Computed values

DFT-r2SCAN gives Ta at the Σ5 CSL twist boundary on the (001) plane of fcc Rh (areal solute density 1.38 atoms/nm²) (remark: this method missed its lab check) a segregation energy at the most favorable segregation site, referenced to the lowest-energy bulk Rh site (negative means segregation is favorable) of -0.19 eV.